DFT results

otherwise H-terminated Si(001)-2×1, band of the wag of SiH2 bonded to Cl and Si (one mode per cell) at the reacting site after the step SiH2Cl2(g) → SiH2Cl* + Cl* (at the two atoms of one dimer (bare Si and bare Si)), lateral cell size 2.4 nm² by rev-vdW-DF2 (remark: not checked against measurements; the product may have lower forms) -> out-of-plane IR intensity per cell 97 km/mol
low-cristobalite SiO₂(101) (single-silanol coverage: 4.9 nm⁻²), band of the O-H stretch of OH bonded to Si (one mode per cell) at the reacting site after the step Mo(CO)6 → Mo(CO)5* + CO, lateral cell size 1.6 nm² by rev-vdW-DF2 (remark: not checked against measurements; the product may have lower forms) -> out-of-plane IR intensity per cell 40 km/mol